DFT results

r²SCAN+rVV10 run on a free-standing (101) film of 8 cation layers cut from polar orthorhombic (Pca21) ZrO2, polar axis c, with 1 × (NH2⁻ added on the positive face and H⁺ added on the negative face) per 37 Å² cell (remark: not checked against measurements) finished: mean cation Bader charge in cation layer 7 (counted from the polarization's positive face) = 2.68 e, mean cation Bader charge in cation layer 8 (counted from the polarization's positive face) = 2.61 e
r²SCAN+rVV10 run on a free-standing (101) film of 8 cation layers cut from polar orthorhombic (Pca21) Hf0.5Zr0.5O2, polar axis c, Hf and Zr in alternate planes, 1×2 cell, with 3 × (OH⁻ added on the positive face and H⁺ added on the negative face) per 74 Å² cell (remark: not checked against measurements) finished: mean cation Bader charge in cation layer 7 (counted from the polarization's positive face) = 2.66 e, mean cation Bader charge in cation layer 8 (counted from the polarization's positive face) = 2.60 e
r²SCAN+rVV10 run on a free-standing (011) film of 8 cation layers cut from polar orthorhombic (Pca21) HfO2, polar axis c, with 1 HF taken up on each face per 37 Å² cell (remark: not checked against measurements; it may have no barrier to the lower form; only metastable) finished: mean cation Bader charge in cation layer 7 (counted from the polarization's positive face) = 2.65 e, mean cation Bader charge in cation layer 8 (counted from the polarization's positive face) = 2.66 e
r²SCAN+rVV10 run on a free-standing (210) film of 19 cation layers cut from rock salt (Fm-3m) MgO, bare (remark: not checked against measurements) finished: mean cation Bader charge in cation layer 7 (counted from the surface, mean of both faces) = 1.67 e, mean cation Bader charge in cation layer 8 (counted from the surface, mean of both faces) = 1.67 e, mean cation Bader charge in cation layer 9 (counted from the surface, mean of both faces) = 1.67 e, mean cation Bader charge in cation layer 10 (counted from the surface, mean of both faces) = 1.67 e